Compound & Case & Functional & Remark & Forward activation barrier from the adsorbed reactant [eV] \\
\hline
elementary step RhO(hfac)* ⟶ Rh(hfac)* + O* on Rh(100) & hfac: hexafluoroacetylacetonate & RPBE//rev-vdW-DF2 & - & 0.45 \\
IrF$_{6}$(ads) → IrF$_{5}$(ads) + F(ads) on Ir(211) at an O precoverage of 7.3 nm⁻² & simulation cell of 1.09 nm² in the surface plane & rev-vdW-DF2 & this method missed its lab check on clean surfaces' barriers; the layer rearranges into a higher form than its reference, and a lower one may exist & 0.91 \\